Calculated properties

compound & space group & case & functional & atomic volume [Å³ per atom] \\
\hline
NbVCN & P-6m2, No. 187 & - & PBE & 11.7 \\
Nb$_{5}$HfN$_{6}$ & P-6m2, No. 187 & under uniaxial strain of +1.2% in the [11-20] direction & MACE-MPA-0 (machine-learned potential) & 11.0 \\